## Ge2NbSiC2Sn2 (space group P3m1), (1,1) superlattice
PBEsol results
average DOS within approximately ±0.4 eV of the Fermi level: 0.518 states/eV per atom

## manganese iron nickel germanide MnFeNi2Ge2 (space group P-6m2), (2,2) superlattice
revPBE results
average DOS within approximately ±0.4 eV of the Fermi level: 0.774 states/eV per atom
spin polarisation of the electronic states near the Fermi level: -38.91 %
largest single-site spin moment (m_max): 3.048 Bohr magnetons

## intermetallic CaLaPbSn5 (space group Pmm2), (3,3) superlattice
PBEsol results
average DOS within approximately ±0.4 eV of the Fermi level: 0.511 states/eV per atom

## Mg2Co2N (space group P4/mmm)
rSCAN results
remark: not the ground state
average DOS within approximately ±0.4 eV of the Fermi level: 0.430 states/eV per atom
spin polarisation of the electronic states near the Fermi level: -31.45 %
largest single-site spin moment (m_max): 1.858 Bohr magnetons

## InBNSb (space group R3m)
PBE+D3(BJ) results
average DOS within approximately ±0.4 eV of the Fermi level: 0.123 states/eV per atom

## Cd2AsH (space group P4/mmm)
PBEsol results
average DOS within approximately ±0.4 eV of the Fermi level: 0.256 states/eV per atom

## intermetallic YPtZn (space group I4mm)
PBEsol results
average DOS within approximately ±0.4 eV of the Fermi level: 0.405 states/eV per atom

## intermetallic TiAlW4 (space group Cmmm), (1,1) superlattice
PBE results
average DOS within approximately ±0.4 eV of the Fermi level: 0.673 states/eV per atom

## Hf2ZrCBN (space group Pm), (1,1) superlattice
PBEsol results
average DOS within approximately ±0.4 eV of the Fermi level: 0.185 states/eV per atom

## Rh2SiGe (space group P2_1/c), (2,2) superlattice
RPBE results
average DOS within approximately ±0.4 eV of the Fermi level: 0.410 states/eV per atom

## magnesium indium silicide Mg3In3Si2 (space group Pm)
PBEsol results
average DOS within approximately ±0.4 eV of the Fermi level: 0.370 states/eV per atom

## palladium iridium cobalt silicide PdIrCo2Si4 (space group Pm), (1,1) superlattice
TPSS results
average DOS within approximately ±0.4 eV of the Fermi level: 0.359 states/eV per atom

## YFeNi3Pt (space group P-6m2)
r²SCAN results
average DOS within approximately ±0.4 eV of the Fermi level: 0.794 states/eV per atom
spin polarisation of the electronic states near the Fermi level: -54.91 %
largest single-site spin moment (m_max): 3.018 Bohr magnetons

## indium gallium antimonide InGaSb2 (space group C222)
r²SCAN results
average DOS within approximately ±0.4 eV of the Fermi level: 0.376 states/eV per atom

## intermetallic PtAgCu2 (space group P4/mmm)
PBEsol results
average DOS within approximately ±0.4 eV of the Fermi level: 0.321 states/eV per atom

## zirconium tantalum titanium silicide Zr2TaTiSi4 (space group Pm), (1,1) superlattice
r²SCAN results
average DOS within approximately ±0.4 eV of the Fermi level: 0.381 states/eV per atom

## intermetallic WMoCo3Ni3 (space group P3m1), (2,2) superlattice
RPBE results
average DOS within approximately ±0.4 eV of the Fermi level: 1.024 states/eV per atom

## intermetallic CoNiCu2 (space group P2/c), (2,2) superlattice
PBE results
average DOS within approximately ±0.4 eV of the Fermi level: 0.857 states/eV per atom
spin polarisation of the electronic states near the Fermi level: -54.69 %
largest single-site spin moment (m_max): 1.653 Bohr magnetons

## cadmium manganese nickel oxide Cd2MnNiO4 (space group P3m1), (1,1) superlattice
rSCAN results
remark: not the ground state
average DOS within approximately ±0.4 eV of the Fermi level: 0.243 states/eV per atom
spin polarisation of the electronic states near the Fermi level: -46.80 %
largest single-site spin moment (m_max): 4.286 Bohr magnetons

## CuPt-ordered Ga2AsSb (space group R3m)
r²SCAN results
average DOS within approximately ±0.4 eV of the Fermi level: 0.030 states/eV per atom

## CoPdPtNi2 (space group Pm), 1 + 1 superlattice
r²SCAN results
average DOS within approximately ±0.4 eV of the Fermi level: 0.957 states/eV per atom
spin polarisation of the electronic states near the Fermi level: -65.96 %
largest single-site spin moment (m_max): 2.028 Bohr magnetons

## Ta2Nb2C2TeS (space group Pmn2_1), (2,2) superlattice
PBEsol results
remark: doubtful: the average over energy may be far from the value at the Fermi level itself, and can even change the other way
average DOS within approximately ±0.4 eV of the Fermi level: 0.268 states/eV per atom

## intermetallic AgCuPdSn (space group Pm)
PBE results
average DOS within approximately ±0.4 eV of the Fermi level: 0.336 states/eV per atom

## TaPbS2 (space group P63/mmc)
BLYP results
remark: doubtful
average DOS within approximately ±0.4 eV of the Fermi level: 0.340 states/eV per atom